## hexagonal diamond Sn in P63/mmc
DFT (PBEsol) results
remark: without LO-TO splitting
ω_max(Γ): 189 cm⁻¹
observed: Sn (β-Sn, I41/amd): highest zone-centre phonon 126.6 cm⁻¹ (Γ5 mode, zero-pressure value of fit to pressure data, Raman spectroscopy)

## Al3As2Sb in Imm2, +2.4% uniaxial strain along [100]
PET-MAD-S 1.6+D3(BJ) (machine-learned potential) results
atomic volume: 24.9 Å³ per atom